Simulation summary

Within hybrid DFT (HSE06), a (110) slab of HfTiGe4 (hafnium titanium germanide) in C2/m (film thickness 5.9 Å) is found to have a density of states N(E) averaged over approximately EF ± 0.2 eV of 0.359 states/eV per atom. Within SCAN+rVV10, the (100) intermetallic Sc2Cu2In surface in P4/mbm (film thickness 7.1 Å) is found to have a WF of 3.64 eV. intermetallic FeRu2Ni2Cu in C2 was studied in DFT (r2SCAN) (remark: not the ground state; doubtful), where its average volume per atom equals 12.2 A^3/atom. Sn2HfSiO8 in Immm was studied in DFT-PBEsol, where its vL (polycrystal) equals 6.877 km/s, its polycrystalline transverse sound velocity equals 3.644 km/s and its Debye temperature from elastic constants equals 542.6 K. Within DFT (r2SCAN), Fe substituting for Co (Fe_Co) in Co2Al3Si (cobalt aluminum silicide) in Fd-3m (substituted fraction x = 1/8) is found to have a lattice parameter a of 10.62 angstrom, an average distance from the impurity site to the 12 nearest atoms of 2.524 angstrom and a change in average atomic volume of 0.123 %. Within DFT (r2SCAN), Ge substituting for Sb in Cu4InSb in F-43m (1 in 4) is found to have a lattice parameter a of 7.124 angstrom, an average distance from the impurity site to the 16 nearest atoms of 2.948 angstrom and a change in average atomic volume of -1.329 %. Within DFT (r2SCAN), the (110) surface of TaPt8 in I4/mmm (5.9 Å film) is found to have a surface formation energy of 1.85 J/m^2. Within DFT-PBEsol, Cr substituting for W (Cr_W) in intermetallic Ta2WMn in Fm-3m (25% Cr doping) is found to have a density of states N(E) averaged over approximately EF ± 0.4 eV of 0.681 states/eV per atom. Within vdW-DF2, Ir substituting for Pt (Ir_Pt) (site 1 of 3) in PtS (platinum sulfide) in P42/m (substituted fraction x = 1/16) (remark: doubtful: it includes the strain energy of another functional's geometry) is found to have a substitution energy of 1.17 eV. Within N12, Co2HfGe2 (cobalt hafnium germanide) in Fmmm is found to have a density of states N(E) averaged over approximately EF ± 0.4 eV of 0.657 states/eV per atom. Within DFT-PBEsol, intermetallic Hf3PtCu2Zn3 in P-62m is found to have a density of states N(E) averaged over approximately EF ± 0.2 eV of 0.802 states/eV per atom, a GH of 57.06 GPa, a Young's modulus (Voigt–Reuss–Hill average) of 151.9 GPa, a stiffness matrix element C11 of 235.3 GPa, a stiffness matrix element C12 of 95.69 GPa and a stiffness matrix element C13 of 133.4 GPa. the (100) intermetallic CaAg2Ga surface in Pnma (film thickness 3.9 Å) was studied in DFT (LDA), where its computed band gap equals 0.00 eV. Ca4BaTe2Se3 in Cm was studied in hybrid DFT (HSE06), where its computed band gap equals 2.45 eV. Within DFT (LDA), a (110) slab of intermetallic TiTa2Ru4Al (approx. thickness 9 Å, Ag instead of the outermost Al) is found to have a density of states N(E) averaged over approximately EF ± 0.2 eV of 0.645 states/eV per atom. Te substituting for Se (site 1 of 2) in La6SnP2Se3 in P-1 (1 in 9) was studied in HISS, where its density of states N(E) averaged over approximately EF ± 0.4 eV equals 0.283 states/eV per atom. intermetallic PtCu8 in I4/mmm was studied in DFT-PBEsol (remark: without LO-TO splitting), where its maximum zone-center phonon frequency (no LO-TO splitting) equals 243 cm-1. Within DFT (r2SCAN), the (010) intermetallic W2Mo2Co surface in Cm (film thickness 6.3 Å) is found to have a ⟨dNN⟩ of 2.526 angstrom, an extent of the slab's atomic coordinates along the surface normal of 4.453 angstrom and a shortest interatomic distance of 2.506 angstrom. Within hybrid DFT (HSE06), intermetallic TiNbCo2Al10 in I4/mmm is found to have a computed band gap of 0.00 eV. Within DFT-PBEsol, Ag4Al7 in P1 is found to have a density of states N(E) averaged over approximately EF ± 0.4 eV of 0.316 states/eV per atom. Within mBEEF, Cd substituting for Al (Cd_Al) in intermetallic Ag2Zn3Al2 in C2/m (substituted fraction x = 1/8) is found to have a density of states N(E) averaged over approximately EF ± 0.4 eV of 0.307 states/eV per atom. Within DFT (r2SCAN), a neutral native Cu interstitial (Cu_i) in SnHgCu2S2Te2 in C2 (simulation box of 32 atoms) (remark: doubtful: the average over energy may be far from the value at the Fermi level itself, and can even change the other way) is found to have a density of states N(E) averaged over approximately EF ± 0.4 eV of 0.148 states/eV per atom. Within DFT (r2SCAN), a (10-10) slab of Ca2Pd6Ge3 (calcium palladium germanide) in P-62m (film thickness 12.6 Å) is found to have a density of states N(E) averaged over approximately EF ± 0.2 eV of 0.434 states/eV per atom. TiVO4 in Imm2 was studied in PBEsol+SOC, where its net magnetic moment μ equals 0.16 μB per atom. Within hybrid DFT (HSE06), Nb3TiC2N2 in I4/mmm is found to have a density of states N(E) averaged over approximately EF ± 0.4 eV of 0.331 states/eV per atom.